Calculated properties

harmonic transition-state theory on optB88-vdW//rev-vdW-DF2 predicts that the elementary reaction Ir(acac)3(ads) → Ir(CH3C(O)CHC(CH2)O)(acac)2(ads) + H(ads) on the Ir(100) surface (acac: acetylacetonate) (remark: the same calculation in rev-vdW-DF2 missed its lab check on barriers) has a log10 of the forward rate constant in s⁻¹ (200 °C) of 6.2, a log10 of the forward rate constant in s⁻¹ (300 °C) of 7.4, a log10 of the forward rate constant in s⁻¹ (400 °C) of 8.2, a log10 of the backward rate constant in s⁻¹ (300 °C, per site at unit coverages) of -5.7 and a log10 of the reaction probability per collision from the gas (300 °C) of 0.0. harmonic transition-state theory on rev-vdW-DF2 gives CH3CH(CH3)OH* → CH3C(CH3)OH* + H* on Mo(110) already carrying 1.7 × 10¹⁴ C6H6/cm² (1.75 nm² cell) (remark: this method missed its lab check on clean surfaces' barriers; may be too fast, as any rise to the separated fragments isn't counted) a log10 of the forward rate constant in s⁻¹ (200 °C) of 4.5, a log10 of the forward rate constant in s⁻¹ (300 °C) of 6.0 and a log10 of the forward rate constant in s⁻¹ (400 °C) of 7.0. harmonic transition-state theory on optB88-vdW//rev-vdW-DF2 predicts that reaction of adsorbed Co(acac)3 with adsorbed O to Co(acac)2* + CH3C(O)2CHC(CH3)O* on Co(0001) (acac: acetylacetonate) (remark: the same calculation in rev-vdW-DF2 missed its lab check on barriers; the barrier may be far too high, as the path may not begin at the reactant's lowest pose; DFT didn't follow the whole path) has a log10 of the forward rate constant in s⁻¹ (200 °C, per site at unit coverages) of -5.2, a log10 of the forward rate constant in s⁻¹ (300 °C, per site at unit coverages) of -1.9, a log10 of the forward rate constant in s⁻¹ (400 °C, per site at unit coverages) of 0.4 and a log10 of the backward rate constant in s⁻¹ (300 °C, per site at unit coverages) of 3.5. harmonic transition-state theory on optB88-vdW//rev-vdW-DF2 predicts that the decomposition of adsorbed AlCl3 to adsorbed AlCl2 and adsorbed Cl on aluminum-terminated θ-CuAl2(001) with 6.8 preadsorbed iodine atoms per square nanometer (1.46 nm² cell) (remark: the same calculation in rev-vdW-DF2 missed its lab check on clean surfaces' barriers; the surface itself rearranges; the saddle has no imaginary mode on a rigid slab; the layer rearranges into a higher form than its reference, and a lower one may exist; may be too fast, as any rise to the separated fragments isn't counted) has a log10 of the forward rate constant in s⁻¹ (200 °C) of 0.5, a log10 of the forward rate constant in s⁻¹ (300 °C) of 2.4 and a log10 of the forward rate constant in s⁻¹ (400 °C) of 3.8. harmonic transition-state theory on rev-vdW-DF2 predicts that the reaction Mo(C6H6)2* → Mo(C6H6)* + C6H6* on Si-terminated tetragonal MoSi2(112) precovered with 4.8 CH3 per nm² (1.65 nm² cell) (remark: this method missed its lab check on clean surfaces' barriers; the barrier may be too high, as the path starts above the reactants' lowest state; the layer rearranges into a higher form than its reference, and a lower one may exist; the path may rise further; only an estimate, as no saddle converged; may be too fast, as any rise to the separated fragments isn't counted) has a log10 of the forward rate constant in s⁻¹ (200 °C) of 2.6, a log10 of the forward rate constant in s⁻¹ (300 °C) of 4.1, a log10 of the forward rate constant in s⁻¹ (400 °C) of 5.2 and a log10 of the reaction probability per collision from the gas (300 °C, if the layer doesn't block it) of -8.2. harmonic transition-state theory on r2SCAN+rVV10//rev-vdW-DF2 predicts that the bond-breaking step Al(CH3)I2* → AlI2* + CH3* on η2-CuAl(001) (b < c < a) terminated in Al/Cu (remark: the same calculation in rev-vdW-DF2 missed its lab check on barriers) has a log10 of the forward rate constant in s⁻¹ (200 °C) of 5.9, a log10 of the forward rate constant in s⁻¹ (300 °C) of 7.0, a log10 of the forward rate constant in s⁻¹ (400 °C) of 7.8, a log10 of the backward rate constant in s⁻¹ (300 °C, per site at unit coverages) of 8.9 and a log10 of the reaction probability per collision from the gas (300 °C) of 0.0. harmonic transition-state theory on rev-vdW-DF2 gives the reaction HfCp2(NH)Cl2* → HfCp2Cl2* + NH* on Hf/N-terminated HfN(100) (remark: this method missed its lab check on barriers; only an estimate, as no saddle converged) a log10 of the forward rate constant in s⁻¹ (200 °C) of -16.4, a log10 of the forward rate constant in s⁻¹ (300 °C) of -11.2, a log10 of the forward rate constant in s⁻¹ (400 °C) of -7.5 and a log10 of the backward rate constant in s⁻¹ (300 °C, per site at unit coverages) of 0.2. harmonic transition-state theory on RPBE//rev-vdW-DF2 gives the reaction Al(N(CH3)2)Cl* → Al(N(CH3)2)* + Cl* on Al-terminated NiAl(100) a log10 of the forward rate constant in s⁻¹ (200 °C) of 4.2, a log10 of the forward rate constant in s⁻¹ (300 °C) of 5.6, a log10 of the forward rate constant in s⁻¹ (400 °C) of 6.5 and a log10 of the backward rate constant in s⁻¹ (300 °C, per site at unit coverages) of 7.0. harmonic transition-state theory on optB88-vdW//rev-vdW-DF2 predicts that the reaction Ru(acac)3* → Ru(acac)2* + acac* on Ru(0001) precovered with 15.7 Zn per nm² (1.59 nm² cell, acac: acetylacetonate) (remark: the same calculation in rev-vdW-DF2 missed its lab check on clean surfaces' barriers; DFT didn't follow the whole path; may be too fast, as any rise to the separated fragments isn't counted) has a log10 of the forward rate constant in s⁻¹ (200 °C) of 5.7, a log10 of the forward rate constant in s⁻¹ (300 °C) of 6.7, a log10 of the forward rate constant in s⁻¹ (400 °C) of 7.4 and a log10 of the reaction probability per collision from the gas (300 °C) of -6.5. harmonic transition-state theory on RPBE//rev-vdW-DF2 gives the reaction cyclo[C(CH3)CH2CH2CHCH]* → MeCpH* + H* on Si-terminated ZrSi2(021) (axes c < a < b) (MeCpH: 1-methylcyclopentadiene) a log10 of the forward rate constant in s⁻¹ (200 °C) of 0.2, a log10 of the forward rate constant in s⁻¹ (300 °C) of 2.4, a log10 of the forward rate constant in s⁻¹ (400 °C) of 4.0 and a log10 of the backward rate constant in s⁻¹ (300 °C, per site at unit coverages) of 4.3. harmonic transition-state theory on rev-vdW-DF2 predicts that the decomposition of CHCCHCC* to CHCC* + CHC* on O-covered Al/Co-terminated CoAl(110) at 6.6 O/nm² (0.91 nm² cell) (remark: this method missed its lab check on clean surfaces' barriers; the layer rearranges into a higher form than its reference, and a lower one may exist; the barrier may be far too high, as the top wasn't joined to the reactant; no saddle, as the path falls straight to the products) has a log10 of the forward rate constant in s⁻¹ (200 °C) of -0.4, a log10 of the forward rate constant in s⁻¹ (300 °C) of 2.1, a log10 of the forward rate constant in s⁻¹ (400 °C) of 3.9 and a log10 of the backward rate constant in s⁻¹ (300 °C, per site at unit coverages) of -2.3. harmonic transition-state theory on optB88-vdW//rev-vdW-DF2 gives the reaction Co(iPr-dad)2* → Co(iPr-dad)* + iPr-dad* on Co/Si-terminated CoSi(100) precovered with 20.5 Co per nm² (1.56 nm² cell, iPr-dad: 1,4-diisopropyl-1,4-diazabutadiene) (remark: the same calculation in rev-vdW-DF2 missed its lab check on clean surfaces' barriers; the barrier may be far too high, as the path may not begin at the reactant's lowest pose; the surface itself rearranges; DFT didn't follow the whole path; may be too fast, as any rise to the separated fragments isn't counted) a log10 of the forward rate constant in s⁻¹ (200 °C) of -17.5, a log10 of the forward rate constant in s⁻¹ (300 °C) of -12.2, a log10 of the forward rate constant in s⁻¹ (400 °C) of -8.5 and a log10 of the reaction probability per collision from the gas (300 °C) of 0.0. harmonic transition-state theory on optB88-vdW//rev-vdW-DF2 predicts that the reaction WH2Cp2* + H* → WH2(Cp)* + CpH* on W(110) (remark: the same calculation in rev-vdW-DF2 missed its lab check on barriers; an adsorbate's ring lies on the surface, and has nearly left its metal; the saddle is only one stage's, and another may be higher; the barrier may be far too high, as the path may not begin at the reactant's lowest pose; DFT didn't follow the whole path) has a log10 of the forward rate constant in s⁻¹ (200 °C, per site at unit coverages) of -1.9, a log10 of the forward rate constant in s⁻¹ (300 °C, per site at unit coverages) of 0.7 and a log10 of the forward rate constant in s⁻¹ (400 °C, per site at unit coverages) of 2.5. harmonic transition-state theory on rev-vdW-DF2 gives the reaction ZrCpCl2* → ZrCl2* + (Cp)* on Al-terminated D023-ZrAl3(110) (remark: this method missed its lab check on barriers; only an estimate, as no saddle converged) a log10 of the forward rate constant in s⁻¹ (200 °C) of -3.1, a log10 of the forward rate constant in s⁻¹ (300 °C) of -0.1, a log10 of the forward rate constant in s⁻¹ (400 °C) of 2.0 and a log10 of the backward rate constant in s⁻¹ (300 °C, per site at unit coverages) of 5.5. harmonic transition-state theory on rev-vdW-DF2 gives the reaction NiO(tmeda)* → Ni(tmeda)* + O* on Ni(111) (tmeda: tetramethylethylenediamine) (remark: this method missed its lab check on barriers; the saddle has no imaginary mode on a rigid slab) a log10 of the forward rate constant in s⁻¹ (200 °C) of 12.2, a log10 of the forward rate constant in s⁻¹ (300 °C) of 12.3, a log10 of the forward rate constant in s⁻¹ (400 °C) of 12.4 and a log10 of the backward rate constant in s⁻¹ (300 °C, per site at unit coverages) of 12.0. harmonic transition-state theory on optB88-vdW//rev-vdW-DF2 gives the reaction Ta(CH3O)2(NH2)* → Ta(CH3O)(NH2)* + CH3O* on N-terminated ε-TaN(10-11) (remark: the same calculation in rev-vdW-DF2 missed its lab check on barriers) a log10 of the forward rate constant in s⁻¹ (200 °C) of 8.1, a log10 of the forward rate constant in s⁻¹ (300 °C) of 9.1, a log10 of the forward rate constant in s⁻¹ (400 °C) of 9.7 and a log10 of the backward rate constant in s⁻¹ (300 °C, per site at unit coverages) of 5.0. harmonic transition-state theory on optB88-vdW//rev-vdW-DF2 predicts that the reaction Al(EtCp)(CH3)* → Al(EtCp)* + CH3* on Al-terminated Ni2Al3(10-11) (remark: the same calculation in rev-vdW-DF2 missed its lab check on barriers; an adsorbate's ring lies on the surface, and has nearly left its metal; the barrier may be too low, as DFT didn't follow the whole path) has a log10 of the forward rate constant in s⁻¹ (200 °C) of 8.9, a log10 of the forward rate constant in s⁻¹ (300 °C) of 9.8 and a log10 of the forward rate constant in s⁻¹ (400 °C) of 10.4. harmonic transition-state theory on optB88-vdW//rev-vdW-DF2 predicts that TiCl* → Ti* + Cl* on Al3Ti(110), Al termination, Al(CH3) precoverage 5.7 nm⁻² (1.4 nm² cell) (remark: the same calculation in rev-vdW-DF2 missed its lab check on clean surfaces' barriers; the layer has a lower arrangement that the search missed; the search may have missed a lower arrangement of the layer; no saddle, and the path may rise further) has a log10 of the forward rate constant in s⁻¹ (200 °C) of 1.9, a log10 of the forward rate constant in s⁻¹ (300 °C) of 3.7 and a log10 of the forward rate constant in s⁻¹ (400 °C) of 5.1. harmonic transition-state theory on r2SCAN+rVV10//rev-vdW-DF2 predicts that the reaction Ni(dmap)2* → Ni(dmap)* + dmap* on Ni/Si-terminated NiSi(111) precovered with 13.0 Si per nm² (1.54 nm² cell, dmap: 1-dimethylamino-2-propoxide) (remark: the same calculation in rev-vdW-DF2 missed its lab check on clean surfaces' barriers; the search may have missed a lower arrangement of the layer) has a log10 of the forward rate constant in s⁻¹ (200 °C) of 11.1, a log10 of the forward rate constant in s⁻¹ (300 °C) of 11.4, a log10 of the forward rate constant in s⁻¹ (400 °C) of 11.5 and a log10 of the reaction probability per collision from the gas (300 °C) of 0.0. harmonic transition-state theory on r2SCAN+rVV10//rev-vdW-DF2 predicts that splitting of chemisorbed SiFN(CH3)2 into adsorbed SiN(CH3)2 and a fluorine adatom on Si-terminated Mo5Si3(110) (remark: the same calculation in rev-vdW-DF2 missed its lab check on barriers) has a log10 of the forward rate constant in s⁻¹ (200 °C) of 4.5, a log10 of the forward rate constant in s⁻¹ (300 °C) of 5.9, a log10 of the forward rate constant in s⁻¹ (400 °C) of 6.9 and a log10 of the backward rate constant in s⁻¹ (300 °C, per site at unit coverages) of 7.8. harmonic transition-state theory on rev-vdW-DF2 predicts that the reaction SiH2I* → SiHI* + H* on Co/Si-terminated CoSi2(110) (remark: this method missed its lab check on barriers) has a log10 of the forward rate constant in s⁻¹ (200 °C) of 11.8, a log10 of the forward rate constant in s⁻¹ (300 °C) of 12.0, a log10 of the forward rate constant in s⁻¹ (400 °C) of 12.1 and a log10 of the backward rate constant in s⁻¹ (300 °C, per site at unit coverages) of 12.0. harmonic transition-state theory on rev-vdW-DF2 predicts that RhCl(CO)2* dissociation to Rh(CO)2* + Cl* on Si/Rh(211) with 3.7 Si atoms/nm² (1.07 nm² cell) (remark: this method missed its lab check on clean surfaces' barriers; a bond is so stretched that an adsorbate may be little more than its pieces; a ligand is bound by another atom than usual; an adsorbed state may be short-lived; it may split as it lands; no saddle, as the path falls straight to the products; may be too fast, as any rise to the separated fragments isn't counted) has a log10 of the forward rate constant in s⁻¹ (200 °C) of 12.3, a log10 of the forward rate constant in s⁻¹ (300 °C) of 12.2 and a log10 of the forward rate constant in s⁻¹ (400 °C) of 12.2. harmonic transition-state theory on RPBE//rev-vdW-DF2 gives cleavage of RuCl2(CO)3* into RuCl(CO)3* and Cl* on CsCl-structured RuSi(110) with Ru/Si termination and 4.1 preadsorbed I per nm² (0.97 nm² cell) (remark: may be too fast, as any rise to the separated fragments isn't counted) a log10 of the forward rate constant in s⁻¹ (200 °C) of 2.6, a log10 of the forward rate constant in s⁻¹ (300 °C) of 4.4 and a log10 of the forward rate constant in s⁻¹ (400 °C) of 5.7. harmonic transition-state theory on optB88-vdW//rev-vdW-DF2 gives the SiH2I2* → SiHI2* + H* step on Si-terminated NbSi2(10-12) at a CH3 precoverage of 7.8 nm⁻² (1.53 nm² cell) (remark: the same calculation in rev-vdW-DF2 missed its lab check on clean surfaces' barriers; the surface itself rearranges; an adsorbed state may be short-lived; it may split as it lands; the layer rearranges into a higher form than its reference, and a lower one may exist; may include a further rebuilding of the surface) a log10 of the forward rate constant in s⁻¹ (200 °C) of -0.8, a log10 of the forward rate constant in s⁻¹ (300 °C) of 1.5 and a log10 of the forward rate constant in s⁻¹ (400 °C) of 3.1. harmonic transition-state theory on RPBE//rev-vdW-DF2 predicts that the reaction AlCl3* → AlCl2* + Cl* on Al/Rh-terminated RhAl(110) precovered with 5.9 Cl per nm² (1.01 nm² cell) (remark: an adsorbed state may be short-lived; the saddle has no imaginary mode on a rigid slab; the layer rearranges into a higher form than its reference, and a lower one may exist; may be too fast, as any rise to the separated fragments isn't counted; the reactant is unbound in this method, so this means little) has a log10 of the forward rate constant in s⁻¹ (200 °C) of 7.6, a log10 of the forward rate constant in s⁻¹ (300 °C) of 8.5 and a log10 of the forward rate constant in s⁻¹ (400 °C) of 9.2. harmonic transition-state theory on optB88-vdW//rev-vdW-DF2 gives the reaction AlH(Cp)* → AlH* + (Cp)* on Al/Ir-terminated IrAl(110) (remark: the same calculation in rev-vdW-DF2 missed its lab check on barriers; an adsorbate's ring lies on the surface, and has nearly left its metal; only an estimate, as no saddle converged) a log10 of the forward rate constant in s⁻¹ (200 °C) of 6.6, a log10 of the forward rate constant in s⁻¹ (300 °C) of 7.9 and a log10 of the forward rate constant in s⁻¹ (400 °C) of 8.7. harmonic transition-state theory on RPBE//rev-vdW-DF2 gives the loss of one H atom from adsorbed CH3OH to the Si/Ti-terminated Ti5Si3(0001) surface, leaving CH2OH* and H* (remark: the program warned about an electronic state) a log10 of the forward rate constant in s⁻¹ (200 °C) of 3.7, a log10 of the forward rate constant in s⁻¹ (300 °C) of 5.1, a log10 of the forward rate constant in s⁻¹ (400 °C) of 6.2, a log10 of the backward rate constant in s⁻¹ (300 °C, per site at unit coverages) of -6.0 and a log10 of the reaction probability per collision from the gas (300 °C) of -7.0. harmonic transition-state theory on rev-vdW-DF2 predicts that the elementary step *SiFI2 → *SiFI + *I on the Si/Ti-terminated (131) facet of TiSi2 (C54 structure, a < b < c) (remark: this method missed its lab check on barriers) has a log10 of the forward rate constant in s⁻¹ (200 °C) of 12.1, a log10 of the forward rate constant in s⁻¹ (300 °C) of 12.2, a log10 of the forward rate constant in s⁻¹ (400 °C) of 12.2 and a log10 of the backward rate constant in s⁻¹ (300 °C, per site at unit coverages) of 6.4. harmonic transition-state theory on rev-vdW-DF2 gives the reaction Ni(CO)4* → Ni(CO)3* + CO* on Ni-terminated δ-Ni2Si(100) (axes b < a < c) precovered with 7.6 H per nm² (1.05 nm² cell) (remark: this method missed its lab check on clean surfaces' barriers; the layer rearranges into a higher form than its reference, and a lower one may exist; an adsorbed state may be short-lived; it may split as it lands; the barrier may be too high, as the path starts above the reactants' lowest state; may be too fast, as any rise to the separated fragments isn't counted) a log10 of the forward rate constant in s⁻¹ (200 °C) of 6.7, a log10 of the forward rate constant in s⁻¹ (300 °C) of 7.7 and a log10 of the forward rate constant in s⁻¹ (400 °C) of 8.4. harmonic transition-state theory on rev-vdW-DF2 gives MoP(PF3)2* dissociation to Mo(PF3)2* and P* on the Mo/N termination of β-Mo2N(001) (remark: this method missed its lab check on barriers; the saddle has no imaginary mode on a rigid slab) a log10 of the forward rate constant in s⁻¹ (200 °C) of 11.6, a log10 of the forward rate constant in s⁻¹ (300 °C) of 11.8, a log10 of the forward rate constant in s⁻¹ (400 °C) of 12.0 and a log10 of the backward rate constant in s⁻¹ (300 °C, per site at unit coverages) of 9.8.